First-principles data

Al-terminated RuAl(100) with 14.9 Al per nm² preadsorbed plus adsorbed atomic H, slab area 1.07 × 10⁻¹⁴ cm² per cell | rev-vdW-DF2 (remark: the layer is metastable) | d_min(H–Al), adsorbate H to surface Al: 1.59 Å